A sheet of Hf4Zr2Se11S was studied in PET-MAD-S 1.6 (machine-learned potential), where its energy of mixing from Hf2ZrS6 and Hf2ZrSe6 as such sheets equals -0.063 meV/atom.